With ωB97X-D3(BJ), we obtain for the reactant complex of the gas-phase ligand exchange WH2Cp2 + AlI3 → WHCp2I + AlHI2 (singlet) a tungsten–hydrogen distance for the bond that the reaction cleaves of 1.70 Å, a Mayer bond order for the tungsten–hydrogen bond that undergoes cleavage in the reaction of 0.74, an aluminum–iodine distance for the bond that the reaction cleaves of 2.53 Å, a Mayer bond order for the aluminum–iodine bond that undergoes cleavage in the reaction of 1.03, a separation of the tungsten and iodine atoms between which the reaction forms a bond of 4.35 Å and a MBO(W–I) for the bond formed during the reaction of 0.03. With optB86b-vdW on r2SCAN geometries, we obtain for a substitutional Li atom (Li_Au) in Au (space group Fm3̄m) (remark: not checked against measurements) a dissolution energy of Li, referenced to bulk Li of -1.35 eV. Calculations on an S atom (bonded to 2 C) of gaseous thiophene (isolated molecule) with CCSD(T) with a fixed core hole on r2SCAN+rVV10 geometries yield a S 2p3/2 binding energy shift relative to S bonded to 2 H in gas-phase H₂S of -0.33 eV. Calculations on S on C's site with added H near the interface of SiO2 on 4H-SiC(11-20) (2.2 Å into the 4H-SiC from interface 1) with DFT-HSE06 (remark: one site in one model) yield an integrated spin density in charge state 0 of 1 Bohr magnetons and a largest Hirshfeld atomic magnetic moment, on Si, in charge state 0 of 0.18 Bohr magnetons. With r2SCAN ΔSCF on r2SCAN+rVV10 geometries, we obtain for a C atom (in C4H12NO3Si; bonded to 3 H and N; one of 2 alike) of the adsorbed product of the step O-SiMe2(NMe2)* + O3 → O-SiMe(NMe2)(OOOMe)* (earlier: SiMe2(NMe2)2 binds at O-H and loses NMe2 as HNMe2) on α-cristobalite SiO2(101) with 4.9 single silanols per nm² (coverage 0.61 per nm²) (remark: not checked against measurements; the product may have lower forms) a C 1s binding energy shift relative to C bonded to 3 H and one N in gas-phase SiMe2(NMe2)2 of 0.03 eV, a C 1s core-level shift in the initial-state approximation, referenced to C bonded to 3 H and N in gaseous Me2Si(NMe2)2 of 0.64 eV and a final-state term of the C 1s CLS vs C bonded to 3 H and N in SiMe2(NMe2)2(g) of -0.61 eV. With DFT-r2SCAN, we obtain for a Cl–Al defect pair (Cl_O–Al_Zr) in monoclinic O₂Zr (space group P2₁/c) (charge 0, on the O site with 3 Zr at 2.05 to 2.16 Å) (remark: such values missed their lab check) an initial-state O 1s core-level shift (CLS) in binding energy vs. pristine bulk, mean over 2 atoms 2.1 Å from the defect centre of -0.23 eV, an initial-state chemical shift of the oxygen 1s binding energy for one atom 2.3 Å from the centre of the defect, referenced to the perfect lattice of -0.33 eV, an initial-state chemical shift of the oxygen 1s binding energy for one atom 2.4 Å from the centre of the defect, referenced to the perfect lattice of -0.26 eV, an initial-state chemical shift of the oxygen 1s binding energy for one atom 2.7 Å from the centre of the defect, referenced to the perfect lattice of -0.58 eV, an initial-state chemical shift of the oxygen 1s binding energy for one atom 3.0 Å from the centre of the defect, referenced to the perfect lattice of 0.06 eV and an initial-state chemical shift of the oxygen 1s binding energy for one atom 3.3 Å from the centre of the defect, referenced to the perfect lattice of 0.09 eV. With DFT-HSE06, we obtain for fluorine incorporated in place of oxygen in an amorphous In-Zn-O network (In-to-Zn ratio of 1 to 3) (at an O site originally bonded to Zn at 1.96 Å, Zn at 1.96 Å, Zn at 2.00 Å, Zn at 2.05 Å) (remark: a learned potential made the glass; not checked against measurements; one site in one model) a Fermi level, counted upwards from the conduction band minimum, at which the ion takes two electrons and parts into a neutral O vacancy and a distant ion (charge +1) of 1.02 eV. With PBEsol on HSE06 geometries, we obtain for a vacancy–In defect pair (V_Ga–In_Ga) in monoclinic Ga₂O₃ (charge -1, spin 1, on the Ga site with 4 O at a mean 1.84 Å and the Ga site with 6 O at a mean 2.00 Å, about Cs symmetry, nucleus: O with 4 Ga at 1.87 to 2.10 Å, 9.73 Å from the atom with the most spin, mean of 2 alike) an isotropic hyperfine interaction with the oxygen-17 nucleus of -1.13 MHz, an axial component of the ¹⁷O hyperfine tensor, (A∥ − A_iso)/2 of -3.68 MHz, a ¹⁷O NQCC of -2.15 MHz and a N↑ − N↓ in the atom's Voronoi cell of 0.043 electrons. Calculations on Mg on Ti's site next to a vacancy of O in rutile TiO2 (space group P42/mnm) (charge -1, spin 1/2, about C1 symmetry, nucleus: Ti with 6 O at 1.97 to 2.05 Å, with the most spin) with DD-PBE0 on HSE06 geometries (remark: not checked against measurements) yield an e²qQ/h of ⁴⁷Ti of 22.0 MHz. Calculations on gaseous La(allyl)3⁺ (doublet, cation of: tris(allyl)lanthanum) with ωB97X-D3(BJ) yield a minimum center–ligand bond length r(La–C) of 2.574 Å, a maximum centre-to-ligand La–C distance of 3.099 Å, a smallest allyl-La-allyl angle of 109 degrees and a largest allyl-La-allyl angle of 113 degrees. Calculations on a Hf atom (bonded to 3 N and 5 C, and to O of the surface) of intact adsorbed HfCp(NMe2)3 on unfunctionalized (0001) face of hexagonal La₂O₃ (coverage 0.83 per nm²) with HSE06 ΔSCF on r2SCAN+rVV10 geometries (remark: not checked against measurements; a little less sure, as it converged slowly; less sure for a transition metal in a compound) yield a Hf 4f7/2 binding energy shift with respect to Hf coordinated by 3 N and 5 C in gas-phase CpHf(NMe2)3 of 0.13 eV. Calculations on a F–vacancy defect pair (Fᵢ–V_Ga) in GaN (net spin 0 μB at charge -2 and 1 μB at charge -3) with HISS (remark: a lower electronic state was found; one charge is never the lowest (negative U); such values missed their lab check) yield a relaxation energy in charge state -2, from the equilibrium geometry of charge state -3 of 3.08 eV. Calculations on a hydroxyl's O at interstitial H (charge +1) in amorphous gallium-zinc oxide (2:1 Ga:Zn) with HSE06 on r2SCAN geometries (remark: such values missed their lab check; a learned potential made the glass; some sites include a lasting rearrangement of the glass) yield a mean abs(C_Q) of ¹⁷O bonded to 1 Ga and 2 Zn (8 sites) of 5.17 MHz. Calculations on an N atom (bonded to N) of intact adsorbed N2O on HfO₂(001) (monoclinic, hydroxylated, bridging OH at 7.6 nm⁻²) (coverage 0.95 per nm²) with HSE06 ΔSCF on r2SCAN+rVV10 geometries (remark: its lab check passed, but had no case like this; less sure, as electrons probably drifted into a level that the hole pulls down) yield a N 1s binding energy (referenced to the vacuum level of the adsorbate-free surface, calibrated to one measured line) of 407.75 eV. With DD-r2SCAN, we obtain for N at the Se position (N_Se) in SeZn (in its lowest form at each charge) (remark: not checked against measurements) a V_rel (q = -1, E_F = VBM) of -29.2 Å³, a charge-state -1 relaxation volume, Fermi level pinned to the conduction band edge of -40.4 Å³, a ∂E^f/∂ε_biax, (001) plane, tensile ε > 0, q = -1, E_F = VBM of 100 meV/% and a strain sensitivity of the charged-state formation energy at the VBM, q = -1, uniaxial tensile stress along [110], signed per unit tensile strain of 51 meV/%. With BEEF-vdW + harmonic transition-state theory on rescaled rev-vdW-DF2 geometries and vibrations, we obtain for fluorine ingress at the stepped (211) face of rhodium (1.4 F atoms/nm², from its most stable site on the surface to that up to 2.15 Å deep) (remark: not checked against measurements; the saddle leads to a state with a displaced host atom) a lg(k/s⁻¹) at 200 °C of -30.2, a lg(k/s⁻¹) at 300 °C of -22.8 and a lg(k/s⁻¹) at 400 °C of -17.6. With DFT-r2SCAN, we obtain for N trapped at a vacancy of Al in PtAl2 (space group Fm-3m) (N next to 4 Al, one Pt atom moved from its own site to a site of Al) (remark: not checked against measurements; the lowest interstitial has a host atom off its site, which may take a high barrier to reach; in the undisturbed crystal it would dissolve less, bind to vacancies much more strongly and perhaps move faster; a site further from the vacancy may bind it more) a binding energy E_b between the vacancy and the N interstitial (zero-point vibrations omitted, positive if binding is favourable) of 0.03 eV and an interstitial N–vacancy binding energy including zero-point energy (positive = attractive) of 0.03 eV. Calculations on inward diffusion of N at the Al-terminated Al3Ta(110) surface (1.4 N atoms/nm², from its most stable site up to 2.15 Å deep to that 2.15 to 5 Å deep) with BEEF-vdW on rescaled rev-vdW-DF2 geometries (remark: not checked against measurements) yield a ZPE-uncorrected overall barrier of 1.18 eV. Calculations on a Si dangling bond (backed by three Si, a centre of the Pb family) near the interface of Si₄O₅N₂ on Si(001) (0.9 Å into the Si from interface 1, total charge 0, reaction: Si• + HF → Si-F + H) with LC-ωPBE (remark: one path at one site in one model; an end point may not be fully relaxed; not checked against measurements) yield a reaction energy from isolated reactants to isolated products of 0.66 eV. Calculations on a slab model of the monoclinic Hf₀.₅Zr₀.₅O₂ (111) surface (P21/c, free-standing, 6 cation layers) (Hf and Zr in alternate planes, bare, doped with 1 Si for Hf per 49 Å² cell, dopants in the outermost cation layer) with one-shot HSE06 on r2SCAN+rVV10 orbitals and geometries (remark: the same calculation in r2SCAN+rVV10 missed its lab check; includes a lasting rearrangement of the host) yield a segregation energy relative to the film center (negative = favorable) of -1.832 eV per Si. With PBEsol ΔSCF on HSE06 geometries, we obtain for a Ga atom (bonded to 4 N at 1.94 to 1.96 Å; 4.3 Å from the defect's centre; 5.9 Å into the Al0.25Ga0.75N from the interface at the metal face (0001) of Al0.25Ga0.75N) at interstitial H (charge +1; 3.9 Å into the Al0.25Ga0.75N from the interface at the metal face (0001) of Al0.25Ga0.75N) in a stack of Si₃N₄/Al₀.₂₅Ga₀.₇₅N structure with polar interfaces (remark: atoms' shifts narrowly missed their lab check; one small model of the interface) a Ga 2p BE shift vs. the same atom without the defect of 0.25 eV, a Ga 2p chemical shift due to initial-state effects, relative to the same atom in the defect-free system of 0.25 eV and a final-state relaxation contribution to the Ga 2p BE shift vs. the same atom with no defect of 0.00 eV. With HSE06 on r2SCAN geometries, we obtain for a Ga atom (with a share of the trapped electrons; neighbours O at 1.88, 1.89 and 1.98 Å; nearest metal Ga at 2.54 Å; 4.27 Å from the defect) at an O vacancy holding one H (charge -1; as H on metal; the missing O was bonded to 2 In and 2 Ga; nearest metals Ga at 1.7 Å, Ga at 1.9 Å, In at 2.9 Å, In at 3.4 Å and In at 3.4 Å) in amorphous In-Ga-Zn oxide (In:Ga:Zn = 3:2:1) (remark: such values missed their lab check; a learned potential made the glass; it may ionize in a larger cell; metals trap two of the electrons, and in HSE06 such forms are almost never as stable as charge +1; includes a lasting rearrangement of the glass; the sign means little, as η is near 1) a C_Q (e²qQ/h) of ⁷¹Ga of 24.2 MHz and an EFG tensor asymmetry of 0.92. With ωB97M-V/SMD//B3LYP-D4 with no outer waters, we obtain for the aqueous conversion of [Sn(SO4)(OH)(H2O)2]⁻ (distorted seesaw, singlet, ligand bound by 1 sulfuryl O) to [Sn(SO4)(OH)(H2O)]⁻ (trigonal pyramidal, singlet, ligand bound by 1 sulfuryl O) (balanced by liquid water; ligand, in any protonation state: sulfate) (remark: not checked against measurements) a standard Gibbs energy change (ΔG°, 25 °C) of -8.8 kJ mol⁻¹. Calculations on perovskite-type BaZrO₃ in which zinc replaces 1 of the zirconium atoms and lanthanum replaces 2 of the barium atoms in 8 formula units (lowest arrangement found, stress-free, space group P1, pseudocubic axes a ≤ b ≤ c) with DFT (LDA) (remark: the same calculation in PBEsol on the r2SCAN+rVV10 structure missed its lab check) yield an ε_∞,aa of 4.95, an ε^∞_bb of 5.02 and an electronic (ion-clamped) permittivity along c of 5.00. With DFT-HSE06, we obtain for Re at the Mg position (Re_Mg) in MgO (net spin 3 μB at charge +2 and 2 μB at charge +1) (remark: such values missed their lab check) a relaxation energy in charge state +2, from the equilibrium geometry of charge state +1 of 1.22 eV, a Huang–Rhys factor for lattice relaxation after the charge-state change +1 → +2, evaluated in charge state +2 of 15, a ħΩ (charge +2, +2/+1 configuration coordinate) of 79 meV, a relaxation energy in charge state +1, from the equilibrium geometry of charge state +2 of 1.21 eV, a Huang–Rhys factor for lattice relaxation after the charge-state change +2 → +1, evaluated in charge state +1 of 15 and a ħΩ (charge +1, +2/+1 configuration coordinate) of 77 meV. Calculations on Sb at the Se position (Sb_Se) in orthorhombic GeSe with DD-RSH-CAM (remark: may be too deep; this method missed its lab check) yield an E(−/0) - E_VBM of 0.33 eV. Calculations on Se at the Si position (Se_Si) in zincblende Si₀.₅Ge₀.₅ (an ordered alloy, charge +1, spin 1/2, about Td symmetry, nucleus: Ge with 4 Si at 2.40 Å, 3.93 Å from the atom with the most spin, mean of 12 alike) with DD-PBE0 on HSE06 geometries (remark: the isotropic part lacks core polarization) yield an isotropic ⁷³Ge hyperfine constant of -1.93 MHz and a ⁷³Ge dipolar hyperfine constant T (A∥ = a_iso + 2T) of -0.10 MHz. Calculations on Al on Ga's site in ZnInGaO4 (space group R3m) (ordered model, neutral, 1e20 defects/cm³) with PBEsol (partly with r2SCAN force constants) + T-matrix and Boltzmann transport (remark: the same calculation in r2SCAN missed its lab check; the real, disordered material conducts heat much less well) yield a mean phonon relaxation rate due to defect scattering at 1.5 THz of 0.29 ns⁻¹. With TASK, we obtain for interstitial O near the interface of orthorhombic Hf0.5Zr0.5O2(100) on amorphous SiO2 (0.4 Å into the orthorhombic Hf0.5Zr0.5O2 from interface 1, bonded to 1 Hf + 2 O at charge +2, bonded to 1 Hf + 1 Si + 1 Zr at charge -2) (remark: one site in one model; the defect moves or rebonds away from this site; its depth differs with its charge; the same calculation in HSE06 missed its lab check) a trap level E_t(+1/0) referenced to E_V of orthorhombic Hf₀.₅Zr₀.₅O₂ of 0.79 eV. Calculations on a substitutional Ru atom (Ru_Ge) in Ge (at the measured lattice, charge -1, spin 1/2, about C3v symmetry, nucleus: Ge with 4 Ge at 2.45 Å, 4.08 Å from the atom with the most spin, mean of 3 alike) with PBEsol on HSE06 geometries (remark: sensitive to the k-mesh; rough, as it's sensitive to the k-mesh; the isotropic part lacks core polarization) yield an isotropic ⁷³Ge hyperfine constant of -39.8 MHz and a ⁷³Ge dipolar hyperfine constant T (A∥ = a_iso + 2T) of -0.71 MHz. Calculations on the gas-phase ligand exchange ReF6 + Zn(C2H5)2 → Re(C2H5)F5 + Zn(C2H5)F with PBE0-D3(BJ)//ωB97X-D3(BJ) (remark: not checked against measurements; strong spin-orbit coupling is left out) yield an activation enthalpy ΔH‡ at 298 K for the doublet pathway from isolated reactants of 37.8 kJ mol⁻¹. Calculations on Ce at the Ga position (Ce_Ga) in ordered Ga₀.₇₅Al₀.₂₅P (space group P4̄3m) (an ordered alloy) with r2SCAN with HSE06 band edges (remark: such peaks were too low in GaN; not checked against measurements) yield a photoluminescence peak energy for radiative recombination of a conduction-band electron with the defect in charge state +1 of 1.61 eV.